First-principles data

compound	case	method	result
second saddle point along the reaction coordinate for Si–O cleavage by HF₂⁻ in water (SiO₂ modeled as a Si(OSiH₃)₂(OH)-OH cluster)	3 further explicit waters, etchant at 1 mol/L, associative path; at this point: 2 H transfers	ωB97M-V/SMD//B3LYP-D4	Si-O Wiberg bond order (bond to the leaving group) 0.52; intrinsic atomic orbital charge on the central Si 1.90 e; intrinsic atomic orbital charge on the leaving O -0.82 e
the intermediate in the aqueous cleavage of the Si-O bond of Si(OH)3-OSi(OH)3 (a cluster model of SiO2) by HF2⁻	2 further explicit waters, etchant at 1 mol/L, associative path; at this point: adduct	ωB97M-V/SMD//B3LYP-D4	Si-O Wiberg bond order (bond to the leaving group) 0.66; intrinsic atomic orbital charge on the central Si 1.92 e; intrinsic atomic orbital charge on the leaving O -1.03 e; Si-F Wiberg bond order (new bond) 0.46
intermediate in the aqueous cleavage of the Si-O bond of Si(CH3)2-O in the ring Si(CH3)2O(SiH2O)2 (a cluster model of a low-k organosilicate) by F⁻	3 further explicit waters, etchant at 1 mol/L, associative path; at this point: adduct	ωB97M-V/SMD//B3LYP-D4	Si-O Wiberg bond order (bond to the leaving group) 0.68; intrinsic atomic orbital charge on the central Si 1.67 e; intrinsic atomic orbital charge on the leaving O -1.00 e; Si-F Wiberg bond order (new bond) 0.28
second transition state in the aqueous cleavage of the Si-O bond of Si(OH)3-OSiH3 (a cluster model of SiO2) by acid hydrolysis with H3O⁺	no further explicit waters, etchant at 1 mol/L, associative path; at this point: Si-O breaks	ωB97M-V/SMD//B3LYP-D4	Si-O Wiberg bond order (bond to the leaving group) 0.03; intrinsic atomic orbital charge on the central Si 1.99 e; intrinsic atomic orbital charge on the leaving O -0.88 e
intermediate in the aqueous cleavage of the Si-O bond of Si(CH3)3-OSiH3 (a cluster model of a low-k organosilicate) by NH2OH (by its O)	3 further explicit waters, etchant at 1 mol/L, associative path; at this point: adduct	ωB97M-V/SMD//B3LYP-D4	Si-O Wiberg bond order (bond to the leaving group) 0.50; intrinsic atomic orbital charge on the central Si 1.50 e; intrinsic atomic orbital charge on the leaving O -1.00 e
the second intermediate in the aqueous cleavage of the Si-O bond of Si((CH2)3NH2)(OH)2-OSiH3 (a cluster model of a low-k film or a silane's monolayer) by water	3 further explicit waters, in pure water, associative path; at this point: adduct	ωB97M-V/SMD//B3LYP-D4	Si-O Wiberg bond order (bond to the leaving group) 0.52; intrinsic atomic orbital charge on the central Si 1.76 e; intrinsic atomic orbital charge on the leaving O -1.04 e
intermediate in the aqueous cleavage of the Si-O bond of Si(OH)3-OZr(OH)3 (a cluster model of a silicate of Zr) by H3PO4	3 further explicit waters, etchant at 1 mol/L, associative path; at this point: adduct	ωB97M-V/SMD//B3LYP-D4	Si-O Wiberg bond order (bond to the leaving group) 0.47; intrinsic atomic orbital charge on the central Si 1.89 e; intrinsic atomic orbital charge on the leaving O -0.82 e
first transition state in the aqueous cleavage of the Si-O bond of Si(OH)3-OH by HCl	3 further explicit waters, etchant at 1 mol/L, its parts already together, associative path; at this point: Si-Cl forms and 2 H transfers	ωB97M-V/SMD//B3LYP-D4	Si-O Wiberg bond order (bond to the leaving group) 0.52; intrinsic atomic orbital charge on the central Si 1.86 e; intrinsic atomic orbital charge on the leaving O -0.73 e; Si-Cl Wiberg bond order (forming bond) 0.30
the fourth transition state in the aqueous cleavage of the Si-O bond of SiF3-OSi(CH3)3 (a cluster model of a silylated oxide or low-k film) by water (helped by H3PO4)	3 further explicit waters, etchant at 1 mol/L, associative path; at this point: Si-O breaks	ωB97M-V/SMD//B3LYP-D4	Si-O Wiberg bond order (bond to the leaving group) 0.26; intrinsic atomic orbital charge on the central Si 2.05 e; intrinsic atomic orbital charge on the leaving O -0.82 e
first transition structure for hydrolytic Si–O bond scission aided by H₂SO₄ in Si(OSiH₃)₂F-OSiH₃ (a molecular model of SiO₂) in aqueous medium	3 further explicit waters, etchant at 1 mol/L, its parts already together, associative path; at this point: Si-O forms	ωB97M-V/SMD//B3LYP-D4	Si-O Wiberg bond order (bond to the leaving group) 0.74; intrinsic atomic orbital charge on the central Si 1.94 e; intrinsic atomic orbital charge on the leaving O -1.01 e; Si-O Wiberg bond order (forming bond) 0.24
aqueous Si(OH)3-OHf(OH)3	before any attack on the bond shown by the dash	ωB97M-V/SMD//B3LYP-D4	Si-O Wiberg bond order (bond to the leaving group) 0.79; intrinsic atomic orbital charge on the central Si 1.95 e; intrinsic atomic orbital charge on the leaving O -0.96 e; HOMO energy -11.060 eV; LUMO energy (may be a diffuse state) 0.476 eV
the second intermediate in the aqueous cleavage of the Si-O bond of Si(OH)F2-OSiH3 (a cluster model of SiO2) by NH2O⁻	3 further explicit waters, etchant at 1 mol/L, associative path; at this point: adduct	ωB97M-V/SMD//B3LYP-D4	Si-O Wiberg bond order (bond to the leaving group) 0.53; intrinsic atomic orbital charge on the central Si 1.87 e; intrinsic atomic orbital charge on the leaving O -1.02 e